DFT results

[PBEsol+DMFT] double perovskite CoSr2TeO6: maximum long-time d-shell magnetic moment in the paramagnetic phase = 2.838 μ_B, maximum instantaneous local moment of a d shell = 2.869 μ_B